{"compound": "LaRu", "space_group": "P6_3/mmc, #194", "method": "DFT-HSE06", "bulk modulus [GPa]": 92}
{"compound": "SrRh2B2N", "space_group": "I4/mmm", "method": "SevenNet-0 (machine-learned potential)", "bulk modulus [GPa]": 190}
{"compound": "Ir2Rh", "space_group": "Immm, #71", "method": "DFT-r2SCAN", "bulk modulus [GPa]": 347}
{"compound": "MgHgS2", "space_group": "R3m, #160", "method": "N12", "bulk modulus [GPa]": 57}